Computed values

Formula  Symmetry  Method  Result
TlSrFe2Cl8  C2/m  r2SCAN  mean spins with what they induce (Fe) 4.49 μB
CsNa4Cu3Cl12  Im-3  r2SCAN  mean spins with what they induce (Cu) 0.67 μB
Ca2CuIrO6  C2/m  r2SCAN  mean spins with what they induce (Cu) 0.84 μB; mean spins with what they induce (Ir) 2.73 μB
Rb4NaF6  R-3c  r2SCAN  mean spins with what they induce (F) 0.17 μB